Simulation summary

* pristine Pt(111), reaction HfCp2Me2 → Hf(C5H5)2Me* + Me* (HfCp2Me2 = bis(cyclopentadienyl)dimethylhafnium), 1.07 nm² cell: r2SCAN+rVV10 (remark: its electronic state is in doubt) dTS(Hf–C) of the bond cleaved in the reaction 3.34 Å, lower limit on the imaginary-mode wavenumber at the TS 334 cm-1